{"formula": "Ge₂Si", "sg": "P31m, no. 157", "case": "neutral missing germanium atom (next to 4 Ge), 36-atom cell", "xc": "optB88-vdW", "remark": "doubtful", "total spin magnetic moment of the cell [μ_B]": 0.244, "largest on-site spin moment [μ_B]": 0.033}
{"formula": "CuO", "sg": "P42/mmc", "case": "Mo substituting for Cu, 1 in 16", "xc": "PBEsol", "remark": "doubtful: the cells may be in different spin or electronic states, so their differences needn't come from the stated change", "total spin magnetic moment of the cell [μ_B]": 0.231}